Simulation summary

compound  symmetry  case  method  F adsorption energy (r2SCAN) [eV]
MnP-type molybdenum monoarsenide (101)  Pnma  slab: large  DFT (r2SCAN)  -1.23